Calculated properties

orthorhombic Al₁₂FeV (Amm2) was studied in r2SCAN meta-GGA, where its volume scaling exponent of the magnetic moment equals 11.6 and its hydrostatic bulk modulus equals 105 GPa. orthorhombic MoPd₄V (Pmmm) was studied in r2SCAN meta-GGA, where its volume scaling exponent of the magnetic moment equals 2.94 and its hydrostatic bulk modulus equals 207 GPa. trigonal CuNi (P3̄m1) was studied in r2SCAN meta-GGA, where its volume scaling exponent of the magnetic moment equals 1.04 and its hydrostatic bulk modulus equals 186 GPa. Within r2SCAN meta-GGA, hexagonal Ge₃LaV (P6₃/mmc) is found to have a volume scaling exponent of the magnetic moment of 2.20 and a hydrostatic bulk modulus of 88.2 GPa. orthorhombic Co₂InPr (Pmma) was studied in r2SCAN meta-GGA (remark: 4f moments left out), where its volume scaling exponent of the magnetic moment equals 0.60 and its hydrostatic bulk modulus equals 80.8 GPa. Within r2SCAN meta-GGA, V2MnSi6 (C222) is found to have a volume scaling exponent of the magnetic moment of 6.26 and a hydrostatic bulk modulus of 181 GPa. hexagonal Mn₃Nb₂Ni (P6₃/mmc) was studied in r2SCAN meta-GGA, where its volume scaling exponent of the magnetic moment equals 1.65 and its hydrostatic bulk modulus equals 132 GPa. Within r2SCAN meta-GGA, MgFe2Al9 (P6/mmm) is found to have a volume scaling exponent of the magnetic moment of 2.71 and a hydrostatic bulk modulus of 68.2 GPa. cubic CrRuSiV (F4̄3m) was studied in r2SCAN meta-GGA, where its volume scaling exponent of the magnetic moment equals 2.87 and its hydrostatic bulk modulus equals 231 GPa. Within r2SCAN meta-GGA, tetragonal Al₅HfMn₂ (I4/mmm) is found to have a volume scaling exponent of the magnetic moment of 1.45 and a hydrostatic bulk modulus of 104 GPa. Within r2SCAN+rVV10, orthorhombic PS₂Sr₄ (Cmcm) is found to have a volume scaling exponent of the magnetic moment of -0.05 and a hydrostatic bulk modulus of 42.8 GPa. Within r2SCAN meta-GGA, hexagonal CoPd₂Pt₆ (P6̄m2) is found to have a volume scaling exponent of the magnetic moment of 0.56 and a hydrostatic bulk modulus of 234 GPa.